Simulation summary

Mg2Ga (space group P-62m), Ca substituting for Mg (13-fold site), 1 in 18
functional: TM
remark: doubtful
density of electronic states g(E) within roughly 0.4 eV on either side of the Fermi level: 0.334 states/eV per atom

BaPt2Ga2 (space group P4/nmm), neutral Ba-site vacancy, simulation box of 30 atoms
functional: r²SCAN+SOC
density of electronic states g(E) within roughly 0.4 eV on either side of the Fermi level: 0.495 states/eV per atom

TaWSe3Te (space group Imm2)
functional: r²SCAN+rVV10
density of electronic states g(E) within roughly 0.4 eV on either side of the Fermi level: 0.429 states/eV per atom

Au3Ag7Al (space group P3), neutral Ag-site vacancy (next to 9 Ag and 3 Au), simulation box of 33 atoms
functional: PBEsol
density of electronic states g(E) within roughly 0.4 eV on either side of the Fermi level: 0.290 states/eV per atom

AgCu5Zn4 (space group P4/mmm), Au on the Ag site, 1 in every 4 substituted
functional: vdW-DF2
remark: doubtful
density of electronic states g(E) within roughly 0.4 eV on either side of the Fermi level: 0.267 states/eV per atom

Ni7Sn (space group Fm-3m), neutral Ni vacancy (next to 12 Ni), 32-atom cell
functional: LDA
density of electronic states g(E) within roughly 0.4 eV on either side of the Fermi level: 1.451 states/eV per atom
degree of spin polarisation around E_F: -32.12 %
total magnetic moment per cell: 9.35 μ_B
maximum spin magnetic moment on a single atom: 0.532 μ_B

TaMo3Se7Te (space group P1), As substituting for Se (site 1 of 7), 1 in 14
functional: r²SCAN+D3(BJ)-ATM+SOC
density of electronic states g(E) within roughly 0.4 eV on either side of the Fermi level: 0.425 states/eV per atom

TaNb2W2Mo (space group Amm2), neutral Nb-site vacancy (14-fold site), simulation box of 24 atoms
functional: HSE06
density of electronic states g(E) within roughly 0.4 eV on either side of the Fermi level: 0.639 states/eV per atom